Computed values

Calculations on the reaction CH3NCCH* → CH2NCCH* + H* on Ru(10-11) with rev-vdW-DF2 (remark: not checked against measurements) yield a reaction energy at infinite separation of the adsorbed species of -0.01 eV. With rev-vdW-DF2, we obtain for RuH₂(a) + H(a) → RuH(a) + H₂(a) on CsCl-type RuSi(110) (Ru/Si-terminated) (remark: this method puts whole depositions too far uphill) a reaction energy at infinite separation of the adsorbed species of 0.50 eV. With rev-vdW-DF2, we obtain for the reaction SiH2OH* → SiHOH* + H* on Mo(321) (remark: not checked against measurements) a reaction energy at infinite separation of the adsorbed species of -0.40 eV. With HSE06-D3(BJ)//r2SCAN+rVV10, we obtain for the reaction GaCl3(g) → GaCl2* + Cl* (dissociative adsorption) at the two atoms of one dimer (bare Si and bare Si) on otherwise H-covered Si(001)-2×1 (2.36 nm² cell) (remark: not checked against measurements) a reaction energy relative to the separated reactants of -2.99 eV. Calculations on the dissociation of adsorbed CH₃C(CH)O into adsorbed CH₃C(C)O and H on Rh(111) with optB88-vdW//rev-vdW-DF2 (remark: not checked against measurements) yield a reaction energy at infinite separation of the adsorbed species of 0.10 eV. Calculations on the reaction Mo(cht)(CO)3 → Mo(cht)(CO)2* + CO (Mo(cht)(CO)3 = tricarbonyl(cycloheptatriene)molybdenum) at a full inhibitor layer of acetylacetone (enol) (bound by Hacac + OH* → C5H7O2* + H2O; 3.6 per nm²) on a-Al₂O₃ slab with 7.2 surface OH per nm² (1.11 nm² cell) with rev-vdW-DF2//r2SCAN+rVV10 (remark: not checked against measurements; a surface atom is drawn up, over an unknown barrier; one patch of a glass that a learned potential made; the slab has a lower form) yield a reaction energy to the adsorbed products, relative to the separated reactants of 1.76 eV and an overall reaction energy, separated reactants to separated products of 2.05 eV. Calculations on the reaction H2* + F* → HF* + H* on Al-terminated γ-TiAl(110) with optB88-vdW//rev-vdW-DF2 (remark: not checked against measurements) yield a reaction energy at infinite separation of the adsorbed species of 0.81 eV. With rev-vdW-DF2//r2SCAN+rVV10, we obtain for the reaction triazole → C2H2N3* + H* (by C-H scission; triazole = 1,2,4-triazole) on bare Cu(111) (0.88 nm² cell) (remark: not checked against measurements) a reaction energy to the adsorbed products, relative to the separated reactants of -0.47 eV. With HSE06-D3(BJ)//r2SCAN+rVV10, we obtain for the reaction C (adatom) + Si (top layer) → C (top layer) + Si (adatom) (an adatom's exchange into the top layer) on clean Si(001) 2×1 (2.36 nm² cell) (remark: not checked against measurements) a reaction energy (ΔE_rxn) of -0.58 eV. Calculations on cleavage of fluorine from surface-bound SiFI₂, with SiI₂ and F both staying adsorbed, on Mo₃Si(110) terminated by silicon with optB88-vdW//rev-vdW-DF2 (remark: not checked against measurements) yield a reaction energy at infinite separation of the adsorbed species of 0.38 eV. With optB88-vdW//r2SCAN+rVV10, we obtain for the reaction O-H* + Ru(EtCp)2 → O-Ru(EtCp)* + EtCpH (Ru(EtCp)2 = bis(ethylcyclopentadienyl)ruthenium) at a full inhibitor layer of ethanol (bound by EtOH + OH* → C2H5O* + H2O; 5.9 per nm²), less one molecule per cell, on a-HfO₂ slab with 6.7 surface OH per nm² (1.19 nm² cell) (remark: not checked against measurements; one patch of a glass that a learned potential made) a reaction energy to the adsorbed products, relative to the separated reactants of 1.34 eV and an overall reaction energy, separated reactants to separated products of 2.27 eV. With rev-vdW-DF2//r2SCAN+rVV10, we obtain for the etch step *AlF2 + *F → AlF3(g) (the Al is an adatom, and takes F from the terrace) on RuAl(110) surface carrying 4.0 F atoms per nm² on its terrace (1.00 nm² cell) (remark: not checked against measurements; its electronic state is in doubt; r2SCAN+rVV10's magnetism here may be an artefact) a ΔE to the separated products of 1.30 eV, a ΔE to the adsorbed final state, prior to desorption of -0.28 eV, a desorption energy of the volatile product of 1.58 eV, an energy of reaction forming the adsorbed product, lowest-energy structure found of -0.31 eV and a product desorption energy, starting from its lowest-energy adsorption mode found of 1.61 eV. Calculations on the etch step (*O)3Si(CH3) + HF(g) + H2O(g) → (*O)2SiF(CH3) + *OH + H2O(g) (HF breaking the Si-O back bond, with H2O as the proton's relay) on amorphous SiO₂ with a surface Si-CH₃ density of 4.1 nm⁻² (at the Si that starts bonded to O at 1.62, O at 1.64, O at 1.67 and C at 1.85 Å, whose 1.62 Å bond breaks, 1.45 nm² cell) with HSE06-D3(BJ)//r2SCAN+rVV10 (remark: not checked against measurements; may include the release of crowding strain; one patch of a glass that a learned potential made; one site of one small amorphous model) yield an overall reaction energy (isolated reactants to isolated products) of -0.07 eV and a reaction energy from separated reactants to adsorbed products of -0.58 eV. With optB88-vdW//rev-vdW-DF2, we obtain for the dissociation of adsorbed CH₃C(CH₂)N into adsorbed CH₃C(CH)N and H on W(110) (remark: not checked against measurements) a reaction energy at infinite separation of the adsorbed species of -0.54 eV. Calculations on dissociation of adsorbed CH₃CHCH into CH₂CHCH* and H* on Si-terminated C54 TiSi₂(111) with RPBE//rev-vdW-DF2 (remark: not checked against measurements) yield a reaction energy at infinite separation of the adsorbed species of 0.32 eV. With r2SCAN+rVV10, we obtain for the reaction Si-CH3 + HF → Si-F + CH4 of one molecule with one Si-CH3 bond in hydrogenated amorphous silicon carbonitride (SiCN:H) with 39% H (modelled as Si36N22C28H54) (at one 1.87 Å bond picked as typical, with the attacked Si bonded to 2 N and 2 C, and the leaving C to 3 H and 1 Si at angles of 107°, 111° and 115° to the bond) (remark: this method missed its lab check on reaction energies; the glass is a bond-switching model) a reaction energy (relative to the gas-phase molecule and pristine glass, by-product in the gas phase, negative if exothermic) of -1.73 eV.